Simulation summary

LDA + Kubo-Greenwood on PBEsol geometries run on a-CoSi, melt-quenched, begun with parallel moments, atoms at rest (remark: the same calculation in PBEsol missed its lab check on glasses; the true value may be far higher, owing to localization; a learned potential made the glass) finished: residual resistivity of one spin channel alone (spin parallel to the starting moments) = 550 μΩ cm, residual resistivity of one spin channel alone (spin antiparallel to the starting moments) = 550 μΩ cm
PBEsol + Kubo-Greenwood run on CoSi2 (cobalt disilicide) (space group Fm-3m), randomly distributed Co_Si substitutional defects, 12.1 per 100 lattice sites, or 18% of the Si sites, begun with parallel moments, atoms at rest, averaged over directions finished: residual resistivity of one spin channel alone (spin parallel to the starting moments) = 270 μΩ cm, residual resistivity of one spin channel alone (spin antiparallel to the starting moments) = 490 μΩ cm
PBEsol + Kubo-Greenwood run on a-Co35Ta65, melt-quenched, begun with parallel moments, atoms at rest (remark: this method missed its lab check on glasses; a learned potential made the glass) finished: residual resistivity of one spin channel alone (spin parallel to the starting moments) = 270 μΩ cm, residual resistivity of one spin channel alone (spin antiparallel to the starting moments) = 270 μΩ cm